{"formula": "Cu5Ag", "sg": "Amm2, #38", "case": "(010) facet, 7.9 Å thin film", "xc": "HISS", "work function [eV]": 4.3}
{"formula": "Co3Ru2", "sg": "Immm, #71", "case": "(001) facet, 12.6 Å thin film", "xc": "r2SCAN+rVV10", "work function [eV]": 4.3}
{"formula": "AlAu", "sg": "P4/nmm, #129", "case": "(001) facet, 15.8 Å thin film", "xc": "WC", "work function [eV]": 4.3}
{"formula": "Pd2La2Mg3", "sg": "C2/m, #12", "case": "(100) facet, 9.6 Å thin film", "xc": "rev-vdW-DF2", "work function [eV]": 3.0}